Relaxed structures from a DFT study of B on Al's site next to Sc on Al's site in AlN (P63mc)

They can include metastable forms, forms that only their symmetry keeps from distorting, and reference structures, such as a clean host or a free molecule. Many lattices were held, and may come from another functional. Learned potentials proposed many of the starting structures, and made any amorphous part.

A supercell with the defect (78 Al, 1 B, 80 N and 1 Sc atoms), relaxed in r2SCAN:
160
Lattice="-12.4285 0 0 6.2142 -5.3817 9.9579 -1.5536 13.4542 0" pbc="T T T"
Al -12.454 1.719 0.003
Al -6.175 1.791 0.001
Al -3.107 1.793 0.005
Al -10.881 4.518 0.001
Al -12.435 7.183 0.002
Al -6.204 7.189 0.002
Al -10.921 9.91 0.003
Al -7.769 9.861 0.004
Al -4.65 9.869 0.003
Al -1.525 9.889 0.012
B -12.487 12.539 0.017
Al -9.348 12.538 0
Al -3.064 12.563 0.004
N -10.889 -0.9 1.695
N -7.77 -0.896 1.894
N -4.661 -0.9 1.901
N -1.559 -0.895 1.9
N -6.21 1.796 1.902
N -3.109 1.796 1.903
N -0.006 1.786 1.896
N -10.874 4.488 1.901
N -7.766 4.489 1.897
N -4.659 4.485 1.895
N -1.55 4.48 1.898
N -9.326 7.18 1.894
N -6.212 7.179 1.902
N -3.103 7.177 1.9
N -0.002 7.172 1.902
N -10.883 9.866 1.897
N -7.768 9.862 1.903
N -4.659 9.864 1.903
N -1.556 9.858 1.907
N -9.32 1.791 1.993
Al -10.901 11.673 2.424
Al -1.54 11.667 2.429
Al -10.888 0.867 2.456
Al -7.756 0.892 2.507
Al -4.659 0.896 2.491
Al -1.56 0.896 2.492
Al -9.319 3.598 2.507
Al -6.214 3.592 2.492
Al -3.108 3.589 2.492
Al 0.004 3.582 2.486
Al -10.875 6.282 2.494
Al -7.772 6.283 2.484
Al -4.657 6.278 2.484
Al -1.553 6.275 2.491
Al -9.327 8.972 2.488
Al -6.212 8.972 2.494
Al -3.11 8.969 2.5
Al -0.002 8.965 2.49
Al -7.772 11.657 2.486
Al -4.66 11.655 2.494
N -9.337 -1.784 4.345
N 0.013 -1.786 4.345
N -6.218 -1.8 4.386
N -3.107 -1.803 4.404
N -7.757 0.891 4.401
N -4.66 0.899 4.389
N -1.558 0.9 4.387
N 1.545 0.875 4.365
N -9.319 3.598 4.405
N -6.215 3.593 4.396
N -3.111 3.591 4.394
N 0.003 3.585 4.386
N -7.774 6.279 4.378
N -4.659 6.275 4.378
N -1.554 6.277 4.393
N 1.555 6.282 4.396
N -9.323 8.968 4.391
N -6.212 8.971 4.396
N -3.116 8.969 4.411
N 0 8.965 4.385
Al -7.775 -0.904 4.969
Al -4.668 -0.895 4.973
Al -1.543 -0.897 4.959
Al 1.552 -0.901 4.978
Al -9.325 1.789 4.955
Al -6.213 1.797 4.983
Al -3.109 1.797 4.982
Al 0.002 1.788 4.969
Al -7.768 4.494 4.993
Al -4.663 4.492 4.99
Al -1.552 4.481 4.98
Al 1.553 4.486 4.985
Al -9.316 7.173 4.99
Al -6.216 7.166 4.956
Al -3.114 7.164 4.985
Al -0.001 7.174 4.983
Al -7.769 9.862 4.981
Al -4.67 9.86 5.016
Al -1.548 9.876 4.957
Al 1.55 9.874 4.959
N -6.221 7.152 6.832
N -6.214 -3.601 6.884
N 0.01 -3.579 6.855
N 3.107 -3.585 6.862
N -7.766 -0.908 6.875
N -4.673 -0.889 6.866
N -1.542 -0.891 6.858
N 1.557 -0.898 6.876
N -6.217 1.799 6.879
N -3.11 1.8 6.883
N 0.006 1.794 6.87
N 3.108 1.794 6.868
N -7.766 4.498 6.898
N -4.667 4.5 6.897
N -1.553 4.479 6.878
N 1.554 4.485 6.882
N -9.306 7.167 6.899
N -3.123 7.153 6.886
N -0.001 7.172 6.887
N -3.128 -3.603 6.963
Al -3.109 -1.756 7.449
Al -3.071 8.948 7.447
Al -6.209 -1.807 7.466
Al 0.002 -1.792 7.465
Al 3.109 -1.798 7.468
Al -7.768 0.892 7.46
Al -4.666 0.903 7.468
Al -1.55 0.905 7.463
Al 1.558 0.9 7.465
Al -6.217 3.59 7.476
Al -3.114 3.599 7.473
Al 0.002 3.587 7.468
Al 3.111 3.59 7.467
Al -7.735 6.289 7.511
Al -4.703 6.298 7.504
Al -1.558 6.27 7.473
Al 1.56 6.276 7.475
Al -6.259 8.891 7.483
Al 0.004 8.972 7.463
Al 3.097 8.966 7.468
N -1.415 -4.557 9.32
N -3.107 -1.654 9.323
N -4.807 -4.789 9.389
N 1.577 -4.488 9.363
N 4.631 -4.493 9.363
N -6.187 -1.842 9.372
N 0.002 -1.788 9.366
N 3.112 -1.796 9.367
N -4.675 0.921 9.366
N -1.546 0.935 9.365
N 1.562 0.906 9.367
N 4.666 0.884 9.364
N -6.22 3.587 9.371
N -3.134 3.627 9.373
N 0.007 3.596 9.369
N 3.128 3.607 9.37
N -7.619 6.338 9.443
N -1.565 6.26 9.373
N 1.583 6.278 9.374
N -4.838 6.38 9.431
Sc -3.14 -3.639 9.878
Al -1.544 -0.858 9.954
Al 1.561 -0.891 9.955
Al 4.674 -0.915 9.956
Al -3.118 1.818 9.952
Al 3.12 1.801 9.957
Al 0.004 7.171 9.955
